crystal	symmetry	functional	remark	net spin moment [μ_B/atom]
Ge1 Mn1 O3	Pbca	PBE+D3	D3 may have made this false; in its own antiferromagnetic order	0.00